DFT results

optPBE-vdW gives ordered In0.25Ga0.75Sb0.5As0.5 [R3m] (8 GPa) a C44 of 24.60 GPa, a Poisson's ratio (Hill) of 0.343, a polycrystalline longitudinal elastic wave velocity vl of 4.509 km/s, a polycrystalline shear wave velocity of 2.203 km/s and a ΘD (elastic) of 250.9 K.
PET-OMat-S (machine-learned potential) gives FePd6Pt [P4/mmm] a C44 of 83.25 GPa, a Poisson's ratio (Hill) of 0.315, a polycrystalline longitudinal elastic wave velocity vl of 4.194 km/s, a polycrystalline shear wave velocity of 2.179 km/s and a ΘD (elastic) of 294.6 K.
SevenNet-l3i5 (machine-learned potential) predicts that NiPtCoRu3 [P4mm] has a C44 of 102.7 GPa, a Poisson's ratio (Hill) of 0.359, a polycrystalline longitudinal elastic wave velocity vl of 5.080 km/s, a polycrystalline shear wave velocity of 2.381 km/s and a ΘD (elastic) of 336.3 K.
PBEsol gives Zn2CdO3 [P3m1] a C44 of 15.14 GPa, a Poisson's ratio (Hill) of 0.405, a polycrystalline longitudinal elastic wave velocity vl of 5.102 km/s, a polycrystalline shear wave velocity of 2.040 km/s and a ΘD (elastic) of 291.3 K.
PET-OMAD-S (machine-learned potential) gives Li5ZrSc4 [P4/mmm] a C44 of 28.31 GPa, a Poisson's ratio (Hill) of 0.325, a polycrystalline longitudinal elastic wave velocity vl of 4.835 km/s, a polycrystalline shear wave velocity of 2.463 km/s and a ΘD (elastic) of 303.8 K.
MACE-MPA-0 (machine-learned potential) predicts that BaPbO2 [P4/mmm] (on the lattice of BaCaO2) has a C44 of 35.16 GPa, a Poisson's ratio (Hill) of 0.337, a polycrystalline longitudinal elastic wave velocity vl of 4.450 km/s, a polycrystalline shear wave velocity of 2.209 km/s and a ΘD (elastic) of 279.3 K.
EAM (force field) gives WPdNi6 [P4/mmm] a C44 of 109.4 GPa, a Poisson's ratio (Hill) of 0.386, a polycrystalline longitudinal elastic wave velocity vl of 4.625 km/s, a polycrystalline shear wave velocity of 1.996 km/s and a ΘD (elastic) of 294.4 K.
MACE-MPA-0 (machine-learned potential) predicts that MgNdPO [R-3m] has a C44 of 61.98 GPa, a Poisson's ratio (Hill) of 0.259, a polycrystalline longitudinal elastic wave velocity vl of 5.748 km/s, a polycrystalline shear wave velocity of 3.279 km/s and a ΘD (elastic) of 407.7 K.
rigid-ion Morse (force field) predicts that ilmenite magnesium metastannate has a C44 of 53.89 GPa, a Poisson's ratio (Hill) of 0.301, a polycrystalline longitudinal elastic wave velocity vl of 6.606 km/s, a polycrystalline shear wave velocity of 3.525 km/s and a ΘD (elastic) of 520.1 K.
r²SCAN predicts that V2Ce [P6/mmm] has a C44 of -18.14 GPa.
PET-OMat-S (machine-learned potential) predicts that InNi2Gd2 [P4/mbm] has a C44 of 35.87 GPa, a Poisson's ratio (Hill) of 0.318, a polycrystalline longitudinal elastic wave velocity vl of 3.693 km/s, a polycrystalline shear wave velocity of 1.909 km/s and a ΘD (elastic) of 231.9 K.
PET-MAD-S 1.6 (machine-learned potential) gives NbPd [P4/nmm] a C44 of 70.41 GPa and a Poisson's ratio (Hill) of 0.413.
MACE-MPA-0 (machine-learned potential) gives ordered CdS0.5Se0.25Te0.25 [P3m1] a C44 of 12.21 GPa, a Poisson's ratio (Hill) of 0.351, a polycrystalline longitudinal elastic wave velocity vl of 3.439 km/s, a polycrystalline shear wave velocity of 1.646 km/s and a ΘD (elastic) of 177.7 K.
SevenNet-0 (machine-learned potential) predicts that Fe3Pb [P63/mmc] has a C44 of 30.93 GPa, a Poisson's ratio (Hill) of 0.368, a polycrystalline longitudinal elastic wave velocity vl of 2.745 km/s, a polycrystalline shear wave velocity of 1.254 km/s and a ΘD (elastic) of 172.9 K.
MACE-MPA-0 (machine-learned potential) gives PdCo4 [R-3m] a C44 of 79.54 GPa, a Poisson's ratio (Hill) of 0.285, a polycrystalline longitudinal elastic wave velocity vl of 5.707 km/s, a polycrystalline shear wave velocity of 3.131 km/s and a ΘD (elastic) of 453.9 K.
LDA gives NiCo2RuGe2 [P3m1] a C44 of 50.92 GPa and a largest single-site spin moment (m_max) of 0.312 μ_B.
SevenNet-0 (machine-learned potential) gives KMgAsO4 [I-4] a C44 of 12.77 GPa, a Poisson's ratio (Hill) of 0.332, a polycrystalline longitudinal elastic wave velocity vl of 4.709 km/s, a polycrystalline shear wave velocity of 2.364 km/s and a ΘD (elastic) of 299.4 K.
PBEsol predicts that NiFe7 [Fm-3m] (remark: not the ground state; doubtful) has a C44 of 199.3 GPa, a largest single-site spin moment (m_max) of 1.805 μ_B, a Poisson's ratio (Hill) of 0.249, a polycrystalline longitudinal elastic wave velocity vl of 6.700 km/s, a polycrystalline shear wave velocity of 3.875 km/s and a ΘD (elastic) of 589.2 K.
PET-OMAD-S (machine-learned potential) predicts that LiCaBN2 [I-4m2] has a C44 of 5.71 GPa, a Poisson's ratio (Hill) of 0.402, a polycrystalline longitudinal elastic wave velocity vl of 6.609 km/s, a polycrystalline shear wave velocity of 2.674 km/s and a ΘD (elastic) of 358.4 K.
PET-OMat-S (machine-learned potential) gives CsKCa2As2 [P4mm] a C44 of 3.77 GPa, a Poisson's ratio (Hill) of 0.317, a polycrystalline longitudinal elastic wave velocity vl of 3.216 km/s, a polycrystalline shear wave velocity of 1.665 km/s and a ΘD (elastic) of 167.9 K.
PET-MAD-S 1.6 (machine-learned potential) predicts that AlWTa2 [P4/mmm] has a C44 of 88.37 GPa, a Poisson's ratio (Hill) of 0.309, a polycrystalline longitudinal elastic wave velocity vl of 4.431 km/s, a polycrystalline shear wave velocity of 2.331 km/s and a ΘD (elastic) of 303.8 K.
PET-OMat-S (machine-learned potential) gives Mn2YbLiP2 [P-3m1] (remark: not the ground state) a C44 of 79.71 GPa, a Poisson's ratio (Hill) of 0.222, a polycrystalline longitudinal elastic wave velocity vl of 5.137 km/s, a polycrystalline shear wave velocity of 3.071 km/s and a ΘD (elastic) of 421.9 K.
PET-OMat-S (machine-learned potential) predicts that Cu8W [I4/mmm] (same cell size and shape as WNi8) has a C44 of 110.9 GPa, a Poisson's ratio (Hill) of 0.391, a polycrystalline longitudinal elastic wave velocity vl of 5.391 km/s, a polycrystalline shear wave velocity of 2.281 km/s and a ΘD (elastic) of 342.7 K.
MACE-MPA-0 (machine-learned potential) predicts that GaCd2LiS4 [I-4] (same cell size and shape as LiCd2GaSe4) has a C44 of 23.55 GPa, a Poisson's ratio (Hill) of 0.174, a polycrystalline longitudinal elastic wave velocity vl of 3.721 km/s, a polycrystalline shear wave velocity of 2.337 km/s and a ΘD (elastic) of 255.6 K.
PET-OMAD-S (machine-learned potential) predicts that CsGeBiBr6 [P312] has a C44 of 4.71 GPa, a Poisson's ratio (Hill) of 0.359, a polycrystalline longitudinal elastic wave velocity vl of 2.102 km/s, a polycrystalline shear wave velocity of 0.985 km/s and a ΘD (elastic) of 95.98 K.
PET-OMat-S (machine-learned potential) gives Zr3In2Ga [P4/mmm] a C44 of 72.37 GPa, a Poisson's ratio (Hill) of 0.295, a polycrystalline longitudinal elastic wave velocity vl of 4.511 km/s, a polycrystalline shear wave velocity of 2.430 km/s and a ΘD (elastic) of 292.4 K.
r²SCAN gives MnCrW2 [Fm-3m] a C44 of 126.5 GPa, a Poisson's ratio (Hill) of 0.310, a polycrystalline longitudinal elastic wave velocity vl of 5.728 km/s, a polycrystalline shear wave velocity of 3.006 km/s and a ΘD (elastic) of 421.2 K.
SevenNet-l3i5+D3(BJ) (machine-learned potential) predicts that PtSr2H4 [I4/mmm] has a C44 of 21.31 GPa, a Poisson's ratio (Hill) of 0.266, a polycrystalline longitudinal elastic wave velocity vl of 3.413 km/s, a polycrystalline shear wave velocity of 1.929 km/s and a ΘD (elastic) of 264.3 K.
PET-OMat-S (machine-learned potential) gives Pd7AlGe2 [I4/mmm] a C44 of 58.95 GPa, a Poisson's ratio (Hill) of 0.345, a polycrystalline longitudinal elastic wave velocity vl of 4.770 km/s, a polycrystalline shear wave velocity of 2.322 km/s and a ΘD (elastic) of 308.0 K.
rev-vdW-DF2 gives Sn2PtSe6 [P-3m1] (on the lattice of Sn2PtS6) a C44 of 22.32 GPa and a Poisson's ratio (Hill) of 0.336.
MACE-MPA-0 (machine-learned potential) gives Mo4W3 [I4/mmm] a C44 of 112.4 GPa, a Poisson's ratio (Hill) of 0.326, a polycrystalline longitudinal elastic wave velocity vl of 6.027 km/s, a polycrystalline shear wave velocity of 3.060 km/s and a ΘD (elastic) of 406.7 K.
r²SCAN predicts that PbSr3O4 [Pm-3m] has a C44 of 48.15 GPa, a Poisson's ratio (Hill) of 0.261, a polycrystalline longitudinal elastic wave velocity vl of 5.140 km/s, a polycrystalline shear wave velocity of 2.924 km/s and a ΘD (elastic) of 373.9 K.